DFT results

RbCuS (I4/mmm), started as I4/mmm
functional: HSE06 hybrid DFT
theoretical energy band gap: 2.6 eV

rhombohedral As2Li4Zn (R-3m, #166)
functional: PBE0
theoretical energy band gap: 2.0 eV

tetragonal BCaLiN2 (I-4m2, #119)
functional: HSE06 hybrid DFT
theoretical energy band gap: 3.5 eV

rhombohedral HgMg2Te5Zn2 (R3m, #160)
functional: HSE06 hybrid DFT
theoretical energy band gap: 1.5 eV

rhombohedral Ge3O4Sn (R3, #146)
functional: HSE06 hybrid DFT
theoretical energy band gap: 2.6 eV

rhombohedral Br6CuHfLi (R3, #146), +1.5% shear strain between [1-100] and [0001]
functional: DD-PBE0
theoretical energy band gap: 4.0 eV

triclinic As4CdP4Zn3 (P1, #1)
functional: r2SCAN meta-GGA
theoretical energy band gap: 0.9 eV

orthorhombic AuInS2 (Pmn2_1, #31), on the lattice of AgInS2
functional: r2SCAN meta-GGA
theoretical energy band gap: 0.0 eV